{"formula": "zinc-blende InAs", "sg": "F-43m", "case": "Cr on In's site, charge +1, 2 unpaired electrons, no free-carrier scattering, 1e20 defects/cm³", "xc": "r2SCAN + T-matrix and Boltzmann transport", "remark": "this method missed its lab check on dopants that give free carriers; the defect's scattering is probably a little low; leaves out scattering by the defect's spin or reorientation; the host's gap nearly or wholly closes in this functional", "⟨τ_ph-def⁻¹⟩ at 0.5 THz [ns⁻¹]": 0.12, "⟨τ_ph-def⁻¹⟩ at 1 THz [ns⁻¹]": 3.4, "⟨τ_ph-def⁻¹⟩ at 1.5 THz [ns⁻¹]": 24, "⟨τ_ph-def⁻¹⟩ at 2 THz [ns⁻¹]": 69}
{"formula": "beta-Ga2O3", "case": "vanadium replacing Ga, charge 0, spin 1, on the Ga site with 6 O at a mean 2.00 Å, about Cs symmetry", "xc": "r2SCAN on HSE06 geometries", "total spin population on the Ga atoms [electrons]": 0.04, "total spin population on the O atoms [electrons]": 0.12, "total spin population on the V atoms [electrons]": 1.84}
{"formula": "C", "sg": "Fd-3m", "case": "Ge–vacancy pair (Vac_C–Ge_C), charge 0, spin 1, about D3d symmetry, nucleus: C with 3 C at 1.51 to 1.53 Å and 1 Ge at 2.02 Å, with the most spin, mean of 6 alike", "xc": "r2SCAN on HSE06 geometries", "Voronoi atomic spin population ρ [electrons]": 0.227}
{"formula": "the gas-phase dissociative ionization e⁻ + Ti(GeH3)(NMe2)3 → Ti(NMe2)3⁺ + GeH3 + 2 e⁻", "xc": "ωB97M-V//ωB97X-D3(BJ)", "remark": "not checked against measurements", "thermochemical threshold at 0 K [eV]": 8.12}
{"formula": "θ-Al2O3", "sg": "C2/m", "case": "Hf replacing Al, charge 0, spin 1/2, on the Al site with 6 O at a mean 1.93 Å, about Cs symmetry, nucleus: Al with 4 O at 1.76 to 1.79 Å, 3.0 Å from the atom with the most spin, mean of 2 alike", "xc": "r2SCAN on HSE06 geometries", "Voronoi atomic spin population ρ [electrons]": 0.087}
{"formula": "homogeneous gas reaction Nb(CH3)3Cl2 + SiF2 → Nb(SiClF2)(CH3)3Cl (bond insertion)", "xc": "PBE0-D3(BJ)//ωB97X-D3(BJ)", "remark": "the same calculation in ωB97M-V missed its lab check on transition metals' reaction enthalpies", "reaction enthalpy ΔH_r (298 K) [kJ mol⁻¹]": -108.8}
{"formula": "low-density a-InGaZnO4 model with ρ = 4.75 g·cm⁻³", "case": "hydroxyl's O at interstitial H (charge +1)", "xc": "HSE06 ΔSCF on r2SCAN geometries", "remark": "a learned potential made the glass; some sites aren't minima in HSE06; some sites include a lasting rearrangement of the glass", "O 1s binding energy shift scatter (1σ, 33 sites) [eV]": 0.33}
{"formula": "fluorine interstitial at the coincident-site interface joining Al3Sc(111) to the N-terminated WC-type TaN(0001) face", "case": "one solute atom per 0.87 nm², matched at 1:4 surface cells, rotated by 0°, TaN strained by -1.6% and -1.6%", "xc": "r²SCAN", "remark": "this method missed its lab check; an idealized interface, with no sites tried inside the TaN; the fracture surfaces are metastable; the conductor would break within itself first", "Rice-Wang embrittlement energy per solute atom, signed negative for embrittlers and positive for cohesion enhancers, solute ending up on the Al3Sc fracture surface [eV]": -1.44, "areal change in work of separation caused by the solute (negative if embrittling), solute on the Al3Sc fracture surface [J/m^2]": -0.27}
{"formula": "isolated Pd atom adsorbed on the bare (10-10) facet of wurtzite ZnO", "case": "unreacted with the surface", "xc": "HSE06+D3(BJ)//r2SCAN+rVV10", "remark": "the same calculation in r2SCAN+rVV10 missed its lab check", "atomic binding energy to the surface, referenced to the atom in vacuum (positive if bound) [eV]": 1.76}
{"formula": "MgZnO2 (Pmc21) with Sn on 6.25% of the Zn sites (1.3×10²¹ cm⁻³)", "case": "ordered alloy, periodic array of neutral dopants, at the undoped r2SCAN lattice, no spin-orbit coupling", "xc": "r²SCAN", "remark": "not checked against measurements", "VBM shift upon doping, with host-core alignment [eV]": -0.022, "Bloch character retained by the valence band edge [%]": 87, "Sn contribution to the valence band maximum [%]": 0.0}
{"formula": "N vacancy with added F near the interface of h-BN on monolayer WSe2", "case": "1.9 Å into the h-BN from interface 1", "xc": "HISS", "remark": "one site in one model; includes a wider rearrangement of the stack; not checked against measurements", "energy released on binding a free F atom, with the defect in charge state +1 both before and after [eV]": 4.06, "F binding energy vs. the free atom, positive when bound, E_F at the 1L-WSe2 VBM [eV]": 4.60}
{"formula": "amorphous multicomponent oxide with In, Ga and Zn cations in a mole ratio of 1:3:6", "case": "Ga atom (bonded to 4 O; 3.46 Å from the defect) at an O vacancy (charge +2; the missing O was bonded to 1 Ga and 3 Zn; nearest metals Ga at 2.0 Å, Zn at 2.1 Å, Zn at 2.7 Å, Zn at 2.8 Å and Ga at 3.4 Å)", "xc": "r²SCAN", "remark": "such values missed their lab check; a learned potential made the glass", "⁷¹Ga NMR quadrupolar coupling parameter C_Q [MHz]": 18.6, "electric field gradient asymmetry parameter": 0.13}
{"formula": "amorphous multicomponent oxide with In, Ga and Zn cations in a mole ratio of 3:1:1", "case": "In atom (with a share of the trapped electrons; neighbours O at 2.14, 2.14 and 2.17 Å; nearest metal Ga at 2.65 Å; 1.52 Å from the defect) at an O vacancy (charge 0; the missing O was bonded to 1 In and 2 Ga; nearest metals In at 1.5 Å, Ga at 1.6 Å, Ga at 2.4 Å, Zn at 2.7 Å and In at 3.4 Å)", "xc": "r²SCAN", "remark": "not checked against measurements; a learned potential made the glass; with the core hole its sign may differ", "initial-state ΔBE(In 1s) vs. the In mean in the defect-free film [eV]": 0.48, "initial-state contribution to the In 1s binding energy shift, referenced to the same atom with no defect present [eV]": 0.57}
{"formula": "4H-SiC", "sg": "P6_3mc", "case": "Ag replacing Si, 4H polytype, charge 0, spin 3/2, on the hexagonal site of Si, about C3v symmetry, nucleus: Ag with 4 C at 2.14 to 2.15 Å, part of the defect and with the most spin", "xc": "PBEsol on HSE06 geometries", "Voronoi atomic spin population ρ [electrons]": 0.474}
{"formula": "Al(CH3)2Cp adsorbed on Al/Ru-terminated RuAl(110)", "xc": "r2SCAN+rVV10//rev-vdW-DF2", "remark": "the same calculation in rev-vdW-DF2 missed its lab check; an adsorbate's ring lies on the surface, and has nearly left its metal; some starts fell apart, so it may be short-lived; the slab's lower magnetic state isn't used", "formation energy (against Al(CH3)2Cp(g)) [eV]": -3.42, "formation energy w.r.t. Al(s) + CH4(g) + H2(g) [eV]": 4.46}
{"formula": "fluorinated monoclinic ZrO2(-111), with 18.0 F per nm²", "case": "reaction Zr(OiPr)2* + 2 F* → Zr vacancy + ZrF2(OiPr)2(g) at a top Zr atom (originally bonded to 6 F; already out on the surface, 6.4 Å from its lattice site), in a rebuilt form of the surface, 1.33 nm² cell", "xc": "r2SCAN+rVV10", "remark": "not checked against measurements; includes a rearrangement of the surface; the last uptake includes an O atom's return to its site; the surface has many rebuilt forms, and lower ones may exist; the surface is metastable, as it has a lower form", "energy required for desorption of the etch product [eV]": 3.39}
{"formula": "reaction NH* + O* → OH* + N* on Si-terminated CoSi2(111) precovered with 9.9 N per nm²", "case": "1.12 nm² cell", "xc": "rev-vdW-DF2", "remark": "the surface itself rearranges; the program warned about an electronic state; the layer rearranges into a higher form than its reference, and a lower one may exist; may include a further rebuilding of the surface", "TS N···H distance (bond cleavage) [angstrom]": 1.30, "transition-state H–O distance for the bond being formed [angstrom]": 1.32, "ν‡ (magnitude of the imaginary frequency, fixed slab) [cm^-1]": 1305, "net Bader charge on the adsorbate in the activated complex [e]": -2.81, "ZPVE correction to the forward barrier height [eV]": -0.16}
{"formula": "anatase TiO2", "sg": "I4_1/amd", "case": "Y-Mg pair (Y_Ti–Mg_Ti), charge -1, atom: Y with 6 O at 2.12 to 2.27 Å, part of the defect", "xc": "HSE06 ΔSCF on r2SCAN geometries", "remark": "such values missed their lab check, which had only other elements", "ΔE_B(Y 3d) relative to Y_Ti (q = -1) [eV]": 0.82}
{"formula": "amorphous In-Ga-Zn oxide (In:Ga:Zn = 1:1:4)", "case": "O atom (bonded to 2 In, 1 Ga and 1 Zn; 3.98 Å from the defect) at interstitial H (charge -1; as H on metal; nearest metals Zn at 1.9 Å, In at 1.9 Å, Zn at 2.2 Å, Zn at 2.5 Å and Zn at 3.2 Å)", "xc": "HSE06 on r2SCAN geometries", "remark": "such values missed their lab check; a learned potential made the glass; usually not the lowest form at this charge; includes a lasting rearrangement of the glass", "¹⁷O quadrupolar coupling constant C_Q [MHz]": -2.47}
{"formula": "W(001)/o-Hf0.5Zr0.5O2/W(001) capacitor", "case": "Hf atom (bonded to 5 O at 2.05 to 2.27 Å and 1 H at 2.22 Å; bonded to the added H; 2.0 Å into the orthorhombic Hf0.5Zr0.5O2 from the electrode's outer plane that the polarization points towards) at interstitial H (1.4 Å outside the electrode's outer plane that the polarization points towards) in a stack", "xc": "PBEsol ΔSCF on r2SCAN geometries", "remark": "atoms' shifts narrowly missed their lab check; one small model of the interface; without the defect, a final state screened by an electron from the metal, up to 1 eV under the poorly screened one; a final state screened by an electron from the metal, up to 1 eV under the poorly screened one; the frozen core made Hf's shifts 21% too large in test molecules", "ΔBE (Hf 4f, same atom, with defect minus without) [eV]": 0.13, "initial-state Hf 4f binding energy shift relative to the same atom in the defect-free structure [eV]": 0.09, "final-state (screening) contribution to the Hf 4f binding energy shift relative to the same atom in the defect-free structure [eV]": 0.04}
{"formula": "monoclinic HfO2", "sg": "P21/c", "case": "Al on Hf's site next to Ta on Hf's site, in its lowest form at each charge", "xc": "DD-r2SCAN", "remark": "not checked against measurements", "lowest eigenvalue of the elastic dipole tensor in charge state 0 (positive for lattice expansion) [eV]": -20.3, "second-largest principal component of the elastic dipole tensor for charge state 0 (positive if the defect expands the lattice) [eV]": -11.9, "highest principal component of the elastic dipole tensor, P_max (charge state 0, positive for expansion of the host) [eV]": -6.0}
{"formula": "near-interface oxygen vacancy in a-Al2O3/a-SiO2", "case": "0.5 Å into the amorphous SiO2 from interface 1", "xc": "HISS", "remark": "one site in one model; shallow levels aren't counted; the defect moves or rebonds away from this site; includes a wider rearrangement of the stack", "stable charge state at the a-Al2O3 VBM [e]": 2, "q(E_F = E_CBM), a-Al2O3 [e]": -2}
{"formula": "amorphous multicomponent oxide with In, Ga and Zn cations in a mole ratio of 2:1:2", "case": "Zn atom (bonded to 4 O at 1.90 to 2.05 Å), defect-free, quenched sample 7", "xc": "HSE06 on r2SCAN geometries", "remark": "such values missed their lab check; a learned potential made the glass; the sign means little, as η is near 1", "⁶⁷Zn quadrupole coupling constant (C_Q) [MHz]": -20.3}
{"formula": "polar o-Hf0.5Zr0.5O2 co-doped on the cation sublattice with Y (6.25%) and P (6.25%)", "case": "stress-free, one quasi-random Hf14Zr14Y2P2O64 cell", "xc": "r2SCAN+rVV10", "remark": "not checked against measurements", "B_VRH [GPa]": 187, "modulus of rigidity (Hill average) [GPa]": 87}
{"formula": "amorphous In-Ga-Zn oxide (In:Ga:Zn = 4:2:3)", "case": "In atom (with a share of the trapped electrons; neighbours O at 2.16, 2.19, 2.24 and 2.24 Å; nearest metal In at 3.16 Å; 1.96 Å from the defect) at an O vacancy holding one H (charge -1; as H on metal; the missing O was bonded to 3 In and 1 Zn; nearest metals In at 2.0 Å, In at 2.0 Å, Zn at 2.3 Å, In at 2.7 Å and Zn at 3.2 Å)", "xc": "HSE06 ΔSCF on r2SCAN geometries", "remark": "not checked against measurements; a learned potential made the glass; it may ionize in a larger cell; metals trap two of the electrons, and in HSE06 such forms are almost never as stable as charge +1; without the cell's charged background, about 0.2 eV higher per unit of positive charge", "In 3d BE shift vs. mean In BE of the defect-free film [eV]": -0.93}
{"formula": "Y-substituted polar orthorhombic HfO2 with Y on 12.5% of cation sites and 3.12% of the O sites vacant to compensate it", "case": "(001) film at +2% biaxial strain, one quasi-random Hf28Y4O62 cell", "xc": "LDA", "remark": "not checked against measurements", "unit-cell parameter a [angstrom]": 5.291, "b-axis lattice constant [angstrom]": 5.117, "c-axis lattice parameter [angstrom]": 4.996}
{"formula": "reaction 2 AlH3(N(CH3)3)(g) + NiCp(NO)(g) → NiAl(s) + AlCp(g) + 2 N(CH3)3(g) + 1/2 H2(g) + NH3(g) + H2O(g)", "xc": "optB88-vdW//rev-vdW-DF2", "remark": "this method missed its lab check, putting depositions too far uphill", "ZPE-uncorrected reaction energy (electronic energies only) [eV]": -3.40, "Gibbs reaction energy at 200 °C, all gases at 1 bar each [eV]": -4.71, "Gibbs reaction energy at 300 °C, all gases at 1 bar each [eV]": -5.04, "Gibbs reaction energy at 400 °C, all gases at 1 bar each [eV]": -5.37}
{"formula": "reaction of H3PO4 with GaCl2(H2O)–SbH2 (model compound for GaSb) that cleaves the Ga–Sb linkage in aqueous solution", "case": "3 further explicit waters, etchant at 1 mol/L, a path on which the metal first binds the new group", "xc": "LC-ωPBE-D3(BJ)/SMD//B3LYP-D4", "remark": "this method missed its lab check; the metal has fewer neighbors than in many solids, so may react far more easily than its film; the metal may hold too few waters; ωB97M-V's barriers on metals are below measured ones", "Gibbs free energy of activation ΔG‡ at 25 °C for the greatest climb from the reactants or any previously reached minimum [kJ mol⁻¹]": 71.6, "log10 of the Eyring rate constant per bond (s⁻¹) at 25 °C and 1 M etchant": 0.3}
{"formula": "interstitial oxygen near the interface between amorphous HfO2 and the underlying amorphous Al2O3", "case": "1.8 Å into the amorphous HfO2 from interface 1, bonded to 2 Al + 1 O at charge +2, bonded to 4 Al at charge -2", "xc": "HSE", "remark": "one site in one model; a metastable level; not converged with the cell's size; its depth differs with its charge; this method missed its lab check", "thermodynamic transition level ε(-1/-2) relative to the valence band maximum of amorphous HfO2 [eV]": 1.26, "conduction band minimum of amorphous HfO2 minus the (-1/-2) charge transition level [eV]": 4.29, "thermodynamic transition level ε(-1/-2) relative to the valence band maximum of amorphous Al2O3 [eV]": 1.40, "conduction band minimum of amorphous Al2O3 minus the (-1/-2) charge transition level [eV]": 4.03}
{"formula": "transition state of the gas-phase protolysis V(N(CH3)2)4 + CH3OH → V(N(CH3)2)3(CH3O) + HN(CH3)2", "case": "doublet path", "xc": "ωB97X-D3(BJ)", "length of the forming H–N bond [angstrom]": 1.37, "Mayer bond order between the bond-forming H and N atoms": 0.30}
{"formula": "a Ga vacancy with added 3 H near the interface of amorphous Al2O3 on amorphous InGaZnO4", "case": "2.2 Å into the amorphous InGaZnO4 from interface 1", "xc": "HISS", "remark": "one site in one model; includes a wider rearrangement of the stack; the passivant doesn't stay bonded at the defect; the defect moves or rebonds away from this site; its depth differs with its charge; not checked against measurements", "passivation energy gain relative to 3 free H atoms (positive = bound), for charge 0 both with and without the added atoms [eV]": 13.29}
{"formula": "gas-phase reaction MoCp2 + Si(OOH)(OSiH3)3 → MoH(OOSi(OSiH3)3)Cp2", "case": "second reactant: a molecular model of a hydroperoxide; surface modeled: silica", "xc": "ωB97M-V//ωB97X-D3(BJ)", "remark": "not checked against measurements", "transition-state enthalpy relative to the separated reactants at 298 K for the triplet pathway [kJ mol⁻¹]": 43.3}